DFT results

Calculations on orthorhombic Au3BiO6 [Cmmm] with SevenNet-l3i5 (machine-learned potential) yield a ΔEf of -0.27 eV atom⁻¹.

Calculations on triclinic W4S6TeSe [P1] with DFT-LDA (remark: doubtful: it includes the strain energy of another functional's geometry) yield a ΔEf of -0.85 eV atom⁻¹.

With HSE06 hybrid DFT, we obtain for tetragonal Mn2Zr2CSi2 [I4/mmm] (remark: doubtful) a ΔEf of -0.54 eV atom⁻¹.

Calculations on CdSn2ZnO4 [Imm2] with rev-vdW-DF2 yield a ΔEf of -1.21 eV atom⁻¹.

With LAK, we obtain for monoclinic Hf3Nb2N5 [C2/m] (remark: doubtful: it includes the strain energy of another functional's geometry) a ΔEf of -1.51 eV atom⁻¹.

With vdW-DF, we obtain for Pb3ZnS2Se2 [P3m1] (remark: doubtful: it relaxed to a cell whose proportions differ from the given one's by over 8%) a ΔEf of -0.62 eV atom⁻¹.

Calculations on triclinic InAl2B2As5 [P1] (P1 ordering, 50% unlike pairs) with r2SCAN meta-GGA yield a ΔEf of -0.17 eV atom⁻¹.

Calculations on Sr2ZrTiO6 [Fm-3m] with RPA@r²SCAN yield a ΔEf of -3.47 eV atom⁻¹.

Calculations on orthorhombic Sc3BN4 [Imm2] with PET-OMat-S (machine-learned potential) yield a ΔEf of -1.26 eV atom⁻¹.

With mBEEF, we obtain for cubic BaSrInSbO6 [F-43m] a ΔEf of -2.40 eV atom⁻¹.

Calculations on cubic Nb3Pd [Pm-3n] with r2SCAN meta-GGA yield a ΔEf of -0.17 eV atom⁻¹.

With DFT (PBEsol), we obtain for orthorhombic In5As3S3 [Pmm2] a ΔEf of -0.32 eV atom⁻¹.

With PET-MAD-S 1.6 (machine-learned potential), we obtain for tetragonal Ta4ZrC4 [I4/m] a ΔEf of -0.79 eV atom⁻¹.

With MACE-MPA-0 (machine-learned potential), we obtain for trigonal In3GaAs2Sb2 [P3m1] a ΔEf of -0.16 eV atom⁻¹.

Calculations on monoclinic KAgHgS2 [C2/m] with SevenNet-l3i5 (machine-learned potential) yield a ΔEf of -0.49 eV atom⁻¹.

Calculations on trigonal TaAlSi [P3_112] with mBEEF yield a ΔEf of -0.30 eV atom⁻¹.